{"compound": "substitutional In on the W site in amorphous W4N", "system": "mean value over the sites sampled", "method": "PBEsol on r2SCAN geometries", "remark": "not checked against measurements; a learned potential made the glass; only 1 site gave a value; sites were chosen for an easy hop of the host's atom", "barrier to hop into a neighbouring W vacancy [eV]": 0.29, "activation energy of the vacancy hop relative to W's own (barrier difference less binding) [eV]": -1.67}
{"compound": "substitutional Si on the W site in amorphous W50Si20N30", "system": "mean value over the sites sampled", "method": "PBEsol on r2SCAN geometries", "remark": "not checked against measurements; a learned potential made the glass; some hops don't start from their lowest state; sites were chosen for an easy hop of the host's atom", "barrier to hop into a neighbouring W vacancy [eV]": 0.54}